Calculated properties

optB88-vdW//rev-vdW-DF2 gives CH2CHCHCH2 on Ru(0001) (in-plane cell area 1.02 nm²) (remark: a forced packing, past saturation) an average E_ads at 4.9 adsorbates/nm², negative for exothermic adsorption of -1.03 eV.